Calculations on Ca₂SSe (space group P6̄m2) with DFT-r2SCAN yield a mean atomic volume of 30 Å³ per atom.